First-principles data

We ran SevenNet-l3i5 (machine-learned potential) on SiSn (I-4) (-0.8% biaxial strain in the (001) plane) and found that its V/N is 27 A^3/atom.
We ran DFT-PBEsol on AgIr4Ta3 (#123) and found that its V/N is 16 A^3/atom.
We ran PET-OMat-S (machine-learned potential) on FeHgLa2O6 (#146) (R3 site ordering, fraction of unlike pairs = 43%) and found that its V/N is 14 A^3/atom.
When K2LiRb3Sb2 (#166) is calculated with DFT-HSE06, the V/N is 40 A^3/atom.